First-principles data

Calculations on monoclinic AcPdScTe$_3$ (P2$_1$/m) with r2SCAN+rVV10 yield a plasma energy ħω_p of 0.56 eV, a v$_F$,rms of 2.77 ×10⁵ m/s, an electrical resistivity times electron MFP of 452 ×10⁻¹⁶ Ω m², a minimum unscreened plasma frequency of 0.32 eV, a ħω_p (max) of 0.73 eV and a resistivity scaling figure of merit ρλ for the best axis of 279 ×10⁻¹⁶ Ω m². Calculations on VFeBeGa (F-43m) with DFT (r2SCAN) yield a plasma energy ħω_p of 1.13 eV, a v$_F$,rms of 2.37 ×10⁵ m/s and an electrical resistivity times electron MFP of 94.8 ×10⁻¹⁶ Ω m². With DFT (r2SCAN), we obtain for orthorhombic P$_6$Pd$_6$Sr$_5$ (Pmma) a plasma energy ħω_p of 3.12 eV, a v$_F$,rms of 4.79 ×10⁵ m/s, an electrical resistivity times electron MFP of 28.1 ×10⁻¹⁶ Ω m², a minimum unscreened plasma frequency of 1.69 eV, a ħω_p (max) of 4.42 eV and a resistivity scaling figure of merit ρλ for the best axis of 14.4 ×10⁻¹⁶ Ω m². With DFT (r2SCAN), we obtain for Cu15Zn4Si (P4/mmm) a plasma energy ħω_p of 7.45 eV, a v$_F$,rms of 9.43 ×10⁵ m/s, an electrical resistivity times electron MFP of 8.64 ×10⁻¹⁶ Ω m², a minimum unscreened plasma frequency of 7.13 eV, a ħω_p (max) of 7.61 eV and a resistivity scaling figure of merit ρλ for the best axis of 8.23 ×10⁻¹⁶ Ω m². With DFT (r2SCAN), we obtain for monoclinic MgRh$_2$Zn$_8$ (C2/m) a plasma energy ħω_p of 5.45 eV, a v$_F$,rms of 7.79 ×10⁵ m/s, an electrical resistivity times electron MFP of 13.4 ×10⁻¹⁶ Ω m², a minimum unscreened plasma frequency of 4.52 eV, a ħω_p (max) of 5.88 eV and a resistivity scaling figure of merit ρλ for the best axis of 11.4 ×10⁻¹⁶ Ω m². Calculations on LaAu6Al4 (P-6m2) with DFT (r2SCAN) yield a plasma energy ħω_p of 4.91 eV, a v$_F$,rms of 6.96 ×10⁵ m/s, an electrical resistivity times electron MFP of 15.7 ×10⁻¹⁶ Ω m², a minimum unscreened plasma frequency of 4.55 eV, a ħω_p (max) of 5.56 eV and a resistivity scaling figure of merit ρλ for the best axis of 11.6 ×10⁻¹⁶ Ω m². Calculations on monoclinic Eu$_2$NaTe$_3$ (C2/c) with r2SCAN+rVV10 yield a plasma energy ħω_p of 0.89 eV, a v$_F$,rms of 1.02 ×10⁵ m/s, an electrical resistivity times electron MFP of 75.3 ×10⁻¹⁶ Ω m², a minimum unscreened plasma frequency of 0.74 eV, a ħω_p (max) of 1.02 eV and a resistivity scaling figure of merit ρλ for the best axis of 59.7 ×10⁻¹⁶ Ω m². Calculations on YZr2Zn6 (P6/mmm) with DFT (r2SCAN) yield a plasma energy ħω_p of 4.05 eV, a v$_F$,rms of 4.96 ×10⁵ m/s, an electrical resistivity times electron MFP of 15.2 ×10⁻¹⁶ Ω m², a minimum unscreened plasma frequency of 3.59 eV, a ħω_p (max) of 4.83 eV and a resistivity scaling figure of merit ρλ for the best axis of 10.6 ×10⁻¹⁶ Ω m².